First-principles data

Mg2SnCdTe4 in C2/m
functional: PBEsol
density: 5.965 g/cm³
mean distance to the nearest neighbour: 2.986 Å
lattice constant a: 14.21 Å
lattice constant b: 4.276 Å
lattice constant c: 7.350 Å
β of the conventional cell: 99.96 °